Simulation summary

HSE predicts that MgTi3V2Si2O16 (space group P21/c) has a calculated smallest direct gap of 4.23 eV. HSE gives La2O2Se (space group P-3m1) a calculated smallest direct gap of 3.62 eV and a calculated SOC-corrected band gap of 3.24 eV.